{"formula": "Cu(111) (clean) vs. a-SiO2 (4.1 OH nm⁻²)", "case": "initial uptake of Hf(NO3)4 after the inhibitor butanethiol (100 Pa; a full layer wherever it stays), 10 Pa precursor partial pressure", "xc": "transition-state theory on r2SCAN+rVV10 (no better than guessing on published processes)", "remark": "this method missed its lab check on sticking probabilities; first steps on ideal surfaces, not a film's selectivity; one patch of a glass that a learned potential made; the limits are for a further step that takes 1 s or no time; the slab has a lower form; this approach missed its lab check on selectivity; uptake on Cu(111) may be too high", "lower limit of the common logarithm of the Cu(111)-to-SiO2 uptake-rate ratio at 150 °C": -31.1, "upper limit of log10(R_Cu(111)/R_SiO2) for uptake at 150 °C": -29.4}